At the PBEsol on r2SCAN geometries level, tin in place of an hafnium atom in amorphous Hf41Si11N48 (mean over sites) (remark: not checked against measurements; a learned potential made the glass; other atoms move most in some hops; some hops end in hardly any well; sites were chosen for an easy hop of the host's atom) shows a barrier to hop into a neighbouring Hf vacancy of 0.67 eV.